Calculated properties

At the DFT-r2SCAN level, the (103) surface of ThCo2P2 (I4/mmm) (remark: on (103), nearest to Co) shows an energy of CH4's fragments side by side in r2SCAN of 1.02 eV.
According to DFT-r2SCAN, Ge2IrY(001) (Immm) (remark: on (001), nearest to Ge and Y) has an energy of CH4's fragments side by side in r2SCAN of 0.24 eV.
According to DFT-r2SCAN, Ge2IrLa(103) (Immm) (remark: on (103), nearest to Ir and La) has an energy of CH4's fragments side by side in r2SCAN of 0.51 eV.
According to DFT-r2SCAN, Ge2OsTh(001) (Immm) (remark: on (001), nearest to Ge and Th) has an energy of CH4's fragments side by side in r2SCAN of 0.32 eV.